First-principles data

hybrid DFT (HSE06) gives tetragonal Cd4TeSe2S [No. 111] (remark: doubtful: it includes the strain energy of another functional's geometry) an energy relative to the composition-weighted average of Cd4Se3S and Cd4Te3S in their P-43m forms of 8.660 meV per atom.